Calculated properties

Cs3Dy3ZrS8 (R-3m) by r2SCAN+rVV10 => magnitude of C_Q(Zr) 5.57 MHz, highest zero-field quadrupole resonance frequency of the Zr nuclei 1.67 MHz
Ca2MgRuO6 (C2/m) by r2SCAN => magnitude of C_Q(Mg) 1.39 MHz, highest zero-field quadrupole resonance frequency of the Mg nuclei 0.416 MHz, electric field gradient V_zz at Ru -2.80 ×10²¹ V/m², ruthenium electric field gradient (EFG) asymmetry parameter 0.23, magnitude of C_Q(Ru) 31.1 MHz, highest zero-field quadrupole resonance frequency of the Ru nuclei 9.24 MHz
Ti4MoC4 (I4/m) by r2SCAN => magnitude of C_Q(Mo) 10.8 MHz, highest zero-field quadrupole resonance frequency of the Mo nuclei 3.23 MHz, electric field gradient V_zz at C -0.71 ×10²¹ V/m², carbon electric field gradient (EFG) asymmetry parameter 0.43
SrBi(BF4)F6 (P21/c) by r2SCAN => magnitude of C_Q(Bi) 109 MHz, highest zero-field quadrupole resonance frequency of the Bi nuclei 18.2 MHz, electric field gradient V_zz at B -0.088 ×10²¹ V/m², boron electric field gradient (EFG) asymmetry parameter 0.96, magnitude of C_Q(B) 0.087 MHz, highest zero-field quadrupole resonance frequency of the B nuclei 0.050 MHz
SrMg2S3 (P-3m1) by r2SCAN => magnitude of C_Q(Mg) 1.08 MHz, highest zero-field quadrupole resonance frequency of the Mg nuclei 0.325 MHz
LaNiN3 (Cmmm) by r2SCAN => magnitude of C_Q(Ni) 7.30 MHz, highest zero-field quadrupole resonance frequency of the Ni nuclei 3.65 MHz
RbInSnCl6 (P312) by r2SCAN+rVV10 => magnitude of C_Q(In) 2.70 MHz, highest zero-field quadrupole resonance frequency of the In nuclei 0.450 MHz, electric field gradient V_zz at Sn 2.45 ×10²¹ V/m², tin electric field gradient (EFG) asymmetry parameter 0.00, electric field gradient V_zz at Cl 9.73 ×10²¹ V/m², chlorine electric field gradient (EFG) asymmetry parameter 0.79
RbNiIrCl6 (P312) by r2SCAN+U+rVV10 => magnitude of C_Q(Ni) 2.65 MHz, highest zero-field quadrupole resonance frequency of the Ni nuclei 1.32 MHz, electric field gradient V_zz at Cl 16.5 ×10²¹ V/m², chlorine electric field gradient (EFG) asymmetry parameter 0.86, magnitude of C_Q(Cl) 32.5 MHz, highest zero-field quadrupole resonance frequency of the Cl nuclei 18.1 MHz
La2MgNi3Sn4 (P-4m2) by r2SCAN => magnitude of C_Q(Mg) 2.95 MHz, highest zero-field quadrupole resonance frequency of the Mg nuclei 0.884 MHz
ScPdSi2 (Cmcm) by r2SCAN => magnitude of C_Q(Pd) 90.1 MHz, highest zero-field quadrupole resonance frequency of the Pd nuclei 27.0 MHz
KGd2CuSe4 (Cmcm) by r2SCAN+rVV10 => magnitude of C_Q(Gd) 42.9 MHz, highest zero-field quadrupole resonance frequency of the Gd nuclei 21.6 MHz, electric field gradient V_zz at Cu 2.39 ×10²¹ V/m², copper electric field gradient (EFG) asymmetry parameter 0.90, magnitude of C_Q(Cu) 12.7 MHz, highest zero-field quadrupole resonance frequency of the Cu nuclei 7.16 MHz
LiNO2·H2O (P21/c) by r2SCAN+rVV10 => magnitude of C_Q(N) 5.65 MHz, highest zero-field quadrupole resonance frequency of the N nuclei 4.67 MHz
CsK2CrF6 (P21/c) by r2SCAN+U => magnitude of C_Q(K) 2.75 MHz, highest zero-field quadrupole resonance frequency of the K nuclei 1.54 MHz, electric field gradient V_zz at Cr -0.65 ×10²¹ V/m², chromium electric field gradient (EFG) asymmetry parameter 0.89, magnitude of C_Q(Cr) 2.36 MHz, highest zero-field quadrupole resonance frequency of the Cr nuclei 1.33 MHz
Ba2SrGe6 (Immm) by r2SCAN => magnitude of C_Q(Sr) 6.54 MHz, highest zero-field quadrupole resonance frequency of the Sr nuclei 1.09 MHz
LiUN2 (I41/amd) by r2SCAN => magnitude of C_Q(N) 0.903 MHz, highest zero-field quadrupole resonance frequency of the N nuclei 0.822 MHz
ordered Cs0.5Rb0.5SbSe2 (C2) by r2SCAN+rVV10 => magnitude of C_Q(Rb) 10.1 MHz, highest zero-field quadrupole resonance frequency of the Rb nuclei 5.07 MHz
HfZnAl (P-6m2) by r2SCAN => magnitude of C_Q(Zn) 9.62 MHz, highest zero-field quadrupole resonance frequency of the Zn nuclei 2.89 MHz, electric field gradient V_zz at Al 1.65 ×10²¹ V/m², aluminum electric field gradient (EFG) asymmetry parameter 0.00, magnitude of C_Q(Al) 5.86 MHz, highest zero-field quadrupole resonance frequency of the Al nuclei 1.76 MHz
C40H32N2O2 (C2) by r2SCAN+rVV10 => magnitude of C_Q(N) 3.80 MHz, highest zero-field quadrupole resonance frequency of the N nuclei 2.91 MHz
Y8Sb3Te4S (R-3m) by r2SCAN+rVV10 => magnitude of C_Q(S) 1.19 MHz, highest zero-field quadrupole resonance frequency of the S nuclei 0.595 MHz
C12H21N2NaS (P-1) by r2SCAN+rVV10 => magnitude of C_Q(S) 35.5 MHz, highest zero-field quadrupole resonance frequency of the S nuclei 18.0 MHz
PuIBrCl (Imm2) by r2SCAN+rVV10 => magnitude of C_Q(Br) 83.7 MHz, highest zero-field quadrupole resonance frequency of the Br nuclei 43.1 MHz, electric field gradient V_zz at Cl 5.29 ×10²¹ V/m², chlorine electric field gradient (EFG) asymmetry parameter 0.11, magnitude of C_Q(Cl) 10.5 MHz, highest zero-field quadrupole resonance frequency of the Cl nuclei 5.24 MHz
MgNi4P3 (P4/mmm) by r2SCAN => magnitude of C_Q(Ni) 12.6 MHz, highest zero-field quadrupole resonance frequency of the Ni nuclei 6.67 MHz
La2MgSn (P4/mmm) by r2SCAN => magnitude of C_Q(Mg) 4.87 MHz, highest zero-field quadrupole resonance frequency of the Mg nuclei 1.46 MHz, electric field gradient V_zz at Sn -9.99 ×10²¹ V/m², tin electric field gradient (EFG) asymmetry parameter 0.00
Mg2IrGe2 (P4/mbm) by r2SCAN => magnitude of C_Q(Ge) 42.4 MHz, highest zero-field quadrupole resonance frequency of the Ge nuclei 6.77 MHz
CaLa2PtAl3Ge2 (Amm2) by r2SCAN => magnitude of C_Q(La) 15.8 MHz, highest zero-field quadrupole resonance frequency of the La nuclei 3.10 MHz, electric field gradient V_zz at Ge -14.7 ×10²¹ V/m², germanium electric field gradient (EFG) asymmetry parameter 0.27, magnitude of C_Q(Ge) 69.9 MHz, highest zero-field quadrupole resonance frequency of the Ge nuclei 11.6 MHz
MgInAl (C2/m) by r2SCAN => magnitude of C_Q(In) 81.4 MHz, highest zero-field quadrupole resonance frequency of the In nuclei 13.6 MHz, electric field gradient V_zz at Al -0.63 ×10²¹ V/m², aluminum electric field gradient (EFG) asymmetry parameter 0.02, magnitude of C_Q(Al) 2.25 MHz, highest zero-field quadrupole resonance frequency of the Al nuclei 0.674 MHz
LiLaMg11 (C2/m) by r2SCAN => magnitude of C_Q(La) 18.0 MHz, highest zero-field quadrupole resonance frequency of the La nuclei 3.83 MHz
SrIrGe (P4/nmm) by r2SCAN+rVV10 => magnitude of C_Q(Ge) 2.64 MHz, highest zero-field quadrupole resonance frequency of the Ge nuclei 0.440 MHz
SrMo2Si2C (P4/mmm) by r2SCAN => magnitude of C_Q(Mo) 9.22 MHz, highest zero-field quadrupole resonance frequency of the Mo nuclei 2.67 MHz, electric field gradient V_zz at Si 1.34 ×10²¹ V/m², silicon electric field gradient (EFG) asymmetry parameter 0.00, electric field gradient V_zz at C 2.81 ×10²¹ V/m², carbon electric field gradient (EFG) asymmetry parameter 0.00
ordered BaCu2Sb1.5As0.5 (P-4m2) by r2SCAN => magnitude of C_Q(As) 157 MHz, highest zero-field quadrupole resonance frequency of the As nuclei 78.7 MHz
SrZn2As2 (P-3m1) by r2SCAN => magnitude of C_Q(Zn) 2.51 MHz, highest zero-field quadrupole resonance frequency of the Zn nuclei 0.752 MHz, electric field gradient V_zz at As -2.71 ×10²¹ V/m², arsenic electric field gradient (EFG) asymmetry parameter 0.00, magnitude of C_Q(As) 20.4 MHz, highest zero-field quadrupole resonance frequency of the As nuclei 10.2 MHz
In2VF6 (P21/c) by r2SCAN+U => magnitude of C_Q(V) 9.97 MHz, highest zero-field quadrupole resonance frequency of the V nuclei 2.13 MHz